Simulation summary

HSE06 predicts that Ta on Al's site in Al8SbAs7 (F-43m) (an ordered alloy, on the 16e site with 4 As neighbours at a mean 2.48 Å) has a lowest value of q among the stable charge states of 0.00 e. r²SCAN+rVV10 with HSE06 band edges gives rhodium at the aluminum position in In<sub>3</sub>AlAs<sub>4</sub> (P-43m) (ordered phase of the alloy) a lowest value of q among the stable charge states of -1 e. r²SCAN with HSE06 band edges gives W on Ga's site in GaAl3P4 (P-43m) (an ordered alloy) (remark: a further charge may be stable) a lowest value of q among the stable charge states of -1 e. HSE06 predicts that platinum at the carbon position in Si<sub>2</sub>CN<sub>4</sub> (Aea2) (remark: the carriers may be the host's own; a charge may not be stable) has a lowest value of q among the stable charge states of -4 e. HSE06 gives potassium at the indium position in InAl<sub>3</sub>P<sub>4</sub> (P-43m) (ordered phase of the alloy) (remark: a further charge may be stable) a lowest value of q among the stable charge states of -2 e. HSE06 predicts that molybdenum at the zirconium position in ZrSiO<sub>4</sub> (I4<sub>1</sub>/amd) (remark: the carriers may be the host's own; a charge may not be stable) has a lowest value of q among the stable charge states of -2 e. HSE06 predicts that nickel at the aluminum position in Ga<sub>7</sub>AlAs<sub>8</sub> (F-43m) (ordered phase of the alloy) (remark: a charge may not be stable; this method missed its lab check) has a lowest value of q among the stable charge states of -2 e. r²SCAN with HSE06 band edges gives interstitial Mo in monoclinic HfO2 (P21/c) (remark: a lower state may be missing) a lowest value of q among the stable charge states of -2 e. r²SCAN+rVV10 with HSE06 band edges predicts that interstitial Ni in orthorhombic Sb2Se3 (Pnma) (remark: a lower state may be missing; a further charge may be stable) has a lowest value of q among the stable charge states of 0.00 e.